Simulation summary

Crystal; Space group; Method; Result
L12 In3Y; -; r²SCAN with the coupling to phonons; Sommerfeld coefficient γ (r2SCAN, SOC-corrected where applicable) 7.41 mJ/(mol K²)
Ta2WOs; Fm-3m; Eliashberg theory (on r²SCAN's linear response, with PBEsol's spin-orbit correction); "Sommerfeld coefficient γ (r2SCAN, SOC-corrected where applicable) 2.75 mJ/(mol K²); anisotropic Eliashberg T_c (r2SCAN, with any spin-orbit correction) 0.0 K; λ 0.145; T_c from the isotropic Eliashberg equations using r2SCAN with any SOC correction applied 0.0 K; λ⟨ω²⟩ (r2SCAN, with any SOC correction) 59 meV²; logarithmically averaged phonon energy ħω_log 18.3 meV"
Ba3InZn; Cmcm; r²SCAN with the coupling to phonons; Sommerfeld coefficient γ (r2SCAN, SOC-corrected where applicable) 9.90 mJ/(mol K²)
Hg3Li4Mg; Immm; Eliashberg theory (on r²SCAN's linear response, with PBEsol's spin-orbit correction); "Sommerfeld coefficient γ (r2SCAN, SOC-corrected where applicable) 7.74 mJ/(mol K²); anisotropic Eliashberg T_c (r2SCAN, with any spin-orbit correction) 0.7 K; λ 0.53; isotropic Eliashberg T_c 0.7 K; clean-limit London penetration depth (r2SCAN, with any spin-orbit correction) 43 nm; ξ_0 (clean limit, r2SCAN + any SOC correction) 1193 nm"
NiSi2Tm; Cmcm; r²SCAN with the coupling to phonons; Sommerfeld coefficient γ (r2SCAN, SOC-corrected where applicable) 4.25 mJ/(mol K²)
rhodium monoarsenide; Pnma; r²SCAN with the coupling to phonons; Sommerfeld coefficient γ (r2SCAN, SOC-corrected where applicable) 2.83 mJ/(mol K²)
CuNiSc; Cmcm; r²SCAN with the coupling to phonons; Sommerfeld coefficient γ (r2SCAN, SOC-corrected where applicable) 6.47 mJ/(mol K²)
LaPd4Sn12; Im-3; Eliashberg theory (on r²SCAN's linear response, with PBEsol's spin-orbit correction); "Sommerfeld coefficient γ (r2SCAN, SOC-corrected where applicable) 30.16 mJ/(mol K²); anisotropic Eliashberg T_c (r2SCAN, with any spin-orbit correction) 2.2 K; λ 0.71; isotropic Eliashberg T_c 2.2 K; superconducting gap variation across the Fermi surface (r2SCAN, SOC-corrected where applicable) 10 %; clean-limit London penetration depth (r2SCAN, with any spin-orbit correction) 85 nm"
Al2Mo3Si4; C2; r²SCAN with the coupling to phonons; Sommerfeld coefficient γ (r2SCAN, SOC-corrected where applicable) 17.21 mJ/(mol K²)
Al3LaMg; I-4m2; r²SCAN with the coupling to phonons; Sommerfeld coefficient γ (r2SCAN, SOC-corrected where applicable) 7.83 mJ/(mol K²)
S2Sc3Te2; C2/m; Eliashberg theory (on r²SCAN's linear response, with PBEsol's spin-orbit correction); "Sommerfeld coefficient γ (r2SCAN, SOC-corrected where applicable) 6.11 mJ/(mol K²); anisotropic Eliashberg T_c (r2SCAN, with any spin-orbit correction) 0.0 K; λ 0.24; isotropic Eliashberg T_c 0.0 K; λ⟨ω²⟩ (r2SCAN, with any SOC correction) 128 meV²; ω_log (r2SCAN, with any SOC correction) 19.4 meV"
N5ThY4; I4/mmm; Eliashberg theory (on r²SCAN's linear response, with PBEsol's spin-orbit correction); "Sommerfeld coefficient γ (r2SCAN, SOC-corrected where applicable) 3.95 mJ/(mol K²); anisotropic Eliashberg T_c (r2SCAN, with any spin-orbit correction) 0.0 K; λ 0.24; isotropic Eliashberg T_c 0.0 K; λ⟨ω²⟩ (r2SCAN, with any SOC correction) 389 meV²; ω_log (r2SCAN, with any SOC correction) 34.4 meV"